Simulation summary

compound, symmetry, method, result
Ga2AgIrBa, P4/mmm, r2SCAN meta-GGA, volume-specific absorption cross-section σ_abs/V of a small sphere in H₂O (400–700 nm) 8.7 μm²/μm³; volume-specific absorption cross-section σ_abs/V of a small sphere in H₂O (700–1350 nm) 2.5 μm²/μm³
Y4CTe2Se, P2/m, r2SCAN meta-GGA, Y–C nearest-neighbor distance 2.51 angstrom; Y–Se nearest-neighbor distance 2.85 angstrom; Y–Te nearest-neighbor distance 3.02 angstrom
Mg4PdAg, F-43m, r2SCAN meta-GGA, V/N 19.0 Å³/atom
Na6ZnSn2, C2/m, r2SCAN meta-GGA, bulk modulus B 18 GPa
Eu2Ba2Sb2O, I4/mmm, r²SCAN+rVV10, volume-specific absorption cross-section σ_abs/V of a small sphere in H₂O (400–700 nm) 11 μm²/μm³; volume-specific absorption cross-section σ_abs/V of a small sphere in H₂O (700–1350 nm) 4.4 μm²/μm³
Ir8W, I4/mmm, r2SCAN meta-GGA, plasma frequency ω_p 5.64 eV; rms Fermi velocity ⟨v_F²⟩^(1/2) 5.02 ×10⁵ m/s; ρ·λ 8.67 ×10⁻¹⁶ Ω m²; minimum plasma energy ħω_p 5.49 eV; largest principal plasma frequency 5.94 eV; product of resistivity and electron mean free path along the most favourable axis 7.59 ×10⁻¹⁶ Ω m²
Rh6WSc, P4/mmm, r2SCAN meta-GGA, elastic tensor component C11 455 GPa; elastic tensor component C12 102 GPa; elastic tensor component C13 184 GPa; elastic tensor component C33 411 GPa; elastic tensor component C44 188 GPa; elastic tensor component C66 103 GPa
Cd2SrCs3Cl9, P-3m1, r²SCAN+rVV10 shifted to the HSE06 gap, refractive index in the long-wavelength limit 1.72; high-frequency dielectric constant 2.96; refractive index at 589 nm 1.75; long-wavelength birefringence 0.001; birefringence (λ = 589 nm) 0.002; Abbe number 40
CdCaCs2Br6, P-3m1, r²SCAN+rVV10 shifted to the HSE06 gap, refractive index in the long-wavelength limit 1.80; high-frequency dielectric constant 3.24; refractive index at 589 nm 1.84; long-wavelength birefringence 0.002; birefringence (λ = 589 nm) 0.000; Abbe number 31
Fe10YSi2, Immm, r2SCAN meta-GGA, avg. Bader vol. (Y) 14.0 Å3; avg. Bader vol. (Fe) 12.3 Å3; avg. Bader vol. (Si) 15.5 Å3
Ce5O4N, I4/m, HSE06 hybrid DFT, largest sphere-integrated Ce moment magnitude 0.93 μ_B
Zr6TaZn5, Immm, r2SCAN meta-GGA, real part ε_1 of the complex permittivity for 633 nm light 5.8; ε_2 at 633 nm 24